Sc2NbO5 [Pbcn] by r2SCAN meta-GGA => theoretical Eg^dir 1.31 eV